First-principles data

## PbC2Si5 (Cm)
r2SCAN meta-GGA results
density of electronic states g(E) within roughly 0.2 eV on either side of the Fermi level: 0.264 states/eV per atom

## MnP-type PtSi, +2% [001] uniaxial strain
r2SCAN+SOC results
density of electronic states g(E) within roughly 0.2 eV on either side of the Fermi level: 0.247 states/eV per atom
ΔE vs. the undeformed cell: 3.916 meV per atom
σ_uniaxial (tensile > 0): 4.005 GPa

## Pb2BeSSe2 (P-3m1, No. 164)
DFT (PBEsol) results
density of electronic states g(E) within roughly 0.2 eV on either side of the Fermi level: 0.077 states/eV per atom
C11: 61.49 GPa
C12: 65.61 GPa
C13: 55.44 GPa
C33: 116.1 GPa
C44: 33.14 GPa

## CoGe (Pnma, No. 62), -1% equibiaxial strain in (010)
MS-B86bl results
density of electronic states g(E) within roughly 0.2 eV on either side of the Fermi level: 0.766 states/eV per atom

## MnPt2 (Immm)
r2SCAN+rVV10 results
remark: not the ground state
density of electronic states g(E) within roughly 0.2 eV on either side of the Fermi level: 0.934 states/eV per atom
average electron speed at the Fermi level: 3.815 10⁵ m/s
spin polarization near the Fermi level: 29.37 %
maximum spin magnetic moment on a single atom: 4.029 μB

## Cu7In (Fm-3m), on the lattice of Pt7In
mBEEF results
density of electronic states g(E) within roughly 0.2 eV on either side of the Fermi level: 0.241 states/eV per atom

## InCuSn2 (P4/mmm, No. 123)
DFT-LDA results
density of electronic states g(E) within roughly 0.2 eV on either side of the Fermi level: 0.406 states/eV per atom

## LaCuAl5 (P4/mmm)
r2SCAN+SOC results
density of electronic states g(E) within roughly 0.2 eV on either side of the Fermi level: 0.335 states/eV per atom

## β-Sn, +1.5% [110] uniaxial strain
HISS+SOC results
density of electronic states g(E) within roughly 0.2 eV on either side of the Fermi level: 0.408 states/eV per atom
average electron speed at the Fermi level: 14.37 10⁵ m/s

## Au3YP (I4mm, No. 107)
HSEsol+SOC results
density of electronic states g(E) within roughly 0.2 eV on either side of the Fermi level: 0.249 states/eV per atom

## YNi3Mn2 (P6/mmm)
HSE06 hybrid DFT results
density of electronic states g(E) within roughly 0.2 eV on either side of the Fermi level: 0.281 states/eV per atom
spin polarization near the Fermi level: 15.65 %
maximum spin magnetic moment on a single atom: 4.013 μB

## PtAgMo (I4mm, No. 107), same cell size and shape as MoRhPt
r2SCAN meta-GGA results
density of electronic states g(E) within roughly 0.2 eV on either side of the Fermi level: 0.487 states/eV per atom
average electron speed at the Fermi level: 5.836 10⁵ m/s
ħω_p (directional average): 5.725 eV
Drude ħω_p (ab-plane component): 6.201 eV
direction-averaged resistivity scaling figure of merit (ρ_0λ): 9.809 10⁻¹⁶ Ω m²
bulk resistivity × MFP, basal plane: 8.448 10⁻¹⁶ Ω m²